- monoclinic CdZn$_{2}$S$_{3}$ (Cm), neutral Cd vacancy (site 1 of 2), 36-atom cell, chemical potentials of the pure elements: PET-OMat-S+D3(BJ) (machine-learned potential) formation energy 3.45 eV
- orthorhombic ordered Cd$_{0.5}$Hg$_{0.5}$S$_{0.25}$Te$_{0.75}$ (Pmm2), neutral H at an interstitial site, 32-atom cell, chemical potentials of the pure elements: PET-OMat-S+D3(BJ) (machine-learned potential) formation energy 0.38 eV
- orthorhombic Ta$_{2}$Ir$_{2}$AlSb (Fdd2), neutral Al vacancy, 24-atom cell, chemical potentials of the pure elements: WC (remark: doubtful: it includes the strain energy of another functional's geometry) formation energy 5.02 eV
- tetragonal ZrMnPt$_{2}$ (I4/mmm), neutral Zr vacancy, 32-atom cell, chemical potentials of the pure elements: PET-OMat-S (machine-learned potential) formation energy 2.85 eV
- triclinic ordered In$_{0.125}$Ga$_{0.625}$Al$_{0.25}$Sb (P1), neutral Ga self-interstitial, 32-atom cell, chemical potentials of the pure elements: r2SCAN+SOC (remark: doubtful: it includes the strain energy of another functional's geometry) formation energy 1.74 eV
- heterogenite (HCoO$_{2}$) (R-3m), neutral O vacancy, 64-atom cell, chemical potentials of the pure elements: r²SCAN formation energy 3.46 eV
- orthorhombic Ca$_{5}$MgGa$_{2}$ (Fmmm), neutral Ga vacancy, 32-atom cell, chemical potentials of the pure elements: HSE (remark: doubtful: it includes the strain energy of another functional's geometry) formation energy 1.24 eV
- CoZnSb (F-43m), neutral Sb interstitial, 24-atom cell, from the pure elements: MS-PBEl (remark: doubtful: it includes the strain energy of another functional's geometry) formation energy 1.35 eV
- tetragonal Hf$_{5}$Fe$_{2}$Au (I4/mcm), neutral Fe antisite on the Au site, 32-atom cell, chemical potentials of the pure elements: GGA-PBEsol formation energy 1.40 eV
- monoclinic ordered Mg$_{0.4}$Zn$_{0.6}$S$_{0.8}$Te$_{0.2}$ (Cm), neutral Cu at an interstitial site, 30-atom cell, chemical potentials of the pure elements: N12 (remark: doubtful: it includes the strain energy of another functional's geometry) formation energy 1.50 eV
- tetragonal HfTiGe (P4/nmm), neutral Ge vacancy, 24-atom cell, chemical potentials of the pure elements: r²SCAN formation energy 4.32 eV
- rhombohedral Nb$_{5}$C$_{4}$N (R-3m), neutral N antisite on the C site (site 2 of 2), 40-atom cell, chemical potentials of the pure elements: r2SCAN+rVV10 formation energy -1.18 eV
- tetragonal La$_{5}$In$_{2}$As (I4/mcm), neutral As antisite on the In site, 32-atom cell, chemical potentials of the pure elements: vdW-DF2 (remark: doubtful: it includes the strain energy of another functional's geometry) formation energy -1.81 eV
- trigonal ordered Hg$_{0.25}$Zn$_{0.75}$S$_{0.25}$Te$_{0.75}$ (P3m1), neutral Zn vacancy (next to 4 Te), 32-atom cell, chemical potentials of the pure elements: HSE (remark: doubtful: it includes the strain energy of another functional's geometry) formation energy 2.50 eV
- ScNbRuRh (F-43m), neutral Ru-on-Sc antisite, 32-atom cell, from the pure elements: GGA-PBEsol formation energy 1.79 eV
- trigonal W$_{2}$TiMoS$_{8}$ (P3m1), neutral W antisite on the Ti site, 48-atom cell, chemical potentials of the pure elements: rVV10 formation energy 1.65 eV
- orthorhombic MnFe$_{14}$Co (Cmmm), neutral Fe vacancy (site 2 of 6), 32-atom cell, chemical potentials of the pure elements: MACE-MPA-0 (machine-learned potential) formation energy 2.21 eV
- orthorhombic TiSn$_{2}$ (Fddd), neutral Ti vacancy, titanium-rich, 36 atoms/cell: HSE (remark: doubtful: it includes the strain energy of another functional's geometry) formation energy 2.07 eV
- Mg2GaAl3O8 (R3m), neutral Al-on-Mg antisite (6-fold site), 56-atom cell, from the pure elements: r2SCAN+D3(BJ)-ATM formation energy 1.16 eV
- tetragonal Ba$_{2}$RhPdGa (P4/nmm), neutral Ga vacancy, 30-atom cell, chemical potentials of the pure elements: HSE (remark: doubtful: it includes the strain energy of another functional's geometry) formation energy 2.51 eV
- rhombohedral Ti$_{2}$TaMo$_{2}$ (R-3m), neutral Ta antisite on the Ti site, 35-atom cell, chemical potentials of the pure elements: MACE-MPA-0 (machine-learned potential) formation energy 0.00 eV
- trigonal Ni$_{2}$AgAl$_{3}$ (P3m1), neutral Ni vacancy (6-fold site), 24-atom cell, chemical potentials of the pure elements: mBEEF (remark: doubtful: it includes the strain energy of another functional's geometry) formation energy 1.72 eV
- tetragonal IrRh$_{2}$Ni$_{5}$ (I4/mmm), neutral Ir antisite on the Ni site (next to 2 Ir, 6 Ni and 4 Rh), 32-atom cell, chemical potentials of the pure elements: GGA-PBEsol formation energy 0.05 eV
- Ti$_{2}$CdC MAX phase, neutral O at an interstitial site, 32-atom cell, chemical potentials of the pure elements: SOGGA (remark: doubtful: it includes the strain energy of another functional's geometry) formation energy -3.50 eV